Simulation summary

r2SCAN+rVV10 run on InNb₈Ta₈Se₆S [Pmm2] finished: formation energy = -0.56 eV atom⁻¹
PBE0 run on HfO2 [P42/nmc] finished: theoretical bandgap energy = 7.09 eV; vs expt.: HfO2 (amorphous): band gap 5.7 eV (electron energy loss spectroscopy)